Calculated properties

- ordered Hg₀.₂Zn₀.₈S₀.₈Se₀.₂ (010) in Imm2, orthorhombic, 7.8 Å slab: PET-OMat-S (machine-learned potential) surface energy 0.31 J/m2
- LiLa₂TaO₆ (112̄0) in R3̄, rhombohedral, 5.7 Å slab: DFT-PBEsol surface energy 1.00 J/m2
- AgCu₂ (112̄0) in P3̄m1, trigonal, 4.0 Å slab: DFT-PBEsol surface energy 1.47 J/m2
- Ce₂N₂Se (101̄1) in P3̄m1, trigonal, 12.1 Å slab: DFT-PBEsol surface energy 1.30 J/m2
- HfZr2CN2 in I4/mmm, (001) surface, 13.8 Å film: hybrid DFT (HSE06) (remark: doubtful: it includes the strain energy of another functional's geometry) surface energy 1.27 J/m2
- Pb₃CdS₂Se₂ (112̄0) in R3̄m, rhombohedral, 8.3 Å slab: DFT-PBEsol surface energy 0.32 J/m2
- SrMgCu₂Ga₂ (112̄0) in P3̄m1, trigonal, 8.5 Å slab: hybrid DFT (HSE06) (remark: doubtful: it includes the strain energy of another functional's geometry) surface energy 0.92 J/m2
- U₂SbN₂ (112̄0) in P3̄m1, trigonal, 7.6 Å slab: DFT-PBEsol surface energy 1.39 J/m2
- In₂AuCoSb₂ (112̄0) in R3̄m, rhombohedral, 4.4 Å slab: hybrid DFT (HSE06) (remark: doubtful: it includes the strain energy of another functional's geometry) surface energy 0.67 J/m2
- ScNbO₄ (010) in C2/c, monoclinic, 5.2 Å slab: DFT-PBEsol (remark: doubtful: the cells may differ in a second way, such as a distortion that only some of them made, so their differences needn't come from the stated change) surface energy 1.06 J/m2
- pyrite-type FeTe2 in Pa-3, (001) surface, 6.2 Å film: DFT-PBEsol surface energy 0.92 J/m2
- CoNi₄Cu₃ (112̄0) in P3m1, trigonal, 4.9 Å slab: DFT (r2SCAN) (remark: doubtful: it includes the strain energy of another functional's geometry) surface energy 2.22 J/m2